InYAl2N4 (space group P-42m)
functional: DFT-PBEsol
static εr: 11.1

Mn2NiZn (space group P4/mmm)
functional: DFT-PBEsol
a: 2.898 Å
c: 5.872 Å
ρ: 7.880 g/cm³
average distance from each atom to its closest neighbor: 2.500 Å

ordered Mg0.5Cd0.5S0.5Se0.5 (space group No. 25)
functional: HSE06@PBE
theoretical bandgap energy: 2.41 eV

AlAgCu2 (space group No. 225), on the lattice of Cu2NiAl
functional: RPBE
N(E) within ~0.2 eV of EF: 0.238 states/eV per atom
average electron speed at the Fermi level: 12.98 10⁵ m/s

VWO4 (space group No. 65), -1% uniaxial strain along [100]
functional: DFT-PBEsol
magnetic moment per atom: 0.00 μB per atom

ordered Rb0.5Li0.5F (space group No. 15)
functional: DFT-PBEsol
average electron effective mass: 0.54 m_0

ordered Mg0.5Zn0.5In2O4 (space group No. 216)
functional: SevenNet-0+D3(BJ) (machine-learned potential)
remark: without LO-TO splitting
highest Γ-point phonon frequency: 577 cm^-1

Ge11Si (space group No. 8)
functional: DFT-PBEsol
theoretical bandgap energy: 0.00 eV

2H-tungsten diselenide (space group No. 194), +2% biaxial strain in the (0001) plane
functional: GFN1-xTB (tight binding)
theoretical smallest direct gap: 1.691 eV
observed: unstrained WSe2 (2H, P63/mmc): smallest direct gap = 1.78 eV (single crystal, 117 K, A exciton series limit, n = 2 to 5, thickness above 200 nm, exciton absorption series)

ordered Al0.75In0.25N (space group No. 8), +1.5% uniaxial strain along [010], other dimensions held
functional: PET-OMat-S (machine-learned potential)
E(ε) − E(0): 2.602 meV per atom
tension-positive uniaxial stress: 4.565 GPa

ScAl3N4 (space group Cc)
functional: PET-OMAD-S (machine-learned potential)
volume per atom: 11.3 Å³ per atom

LaNiAl2 (space group Cmmm)
functional: DFT-PBEsol
E_form: -0.52 eV atom⁻¹